When RbBa2BiO [P4/mmm] is calculated with r2SCAN+rVV10, the unsigned quadrupole coupling constant (QCC) of Ba is 108 MHz, the frequency of the uppermost Ba NQR line is 54.6 MHz, the Bi-site Vzz is 20.0 ×10²¹ V/m², the ηQ(Bi) is 0.00, the unsigned quadrupole coupling constant (QCC) of Bi is 204 MHz and the frequency of the uppermost Bi NQR line is 34.0 MHz.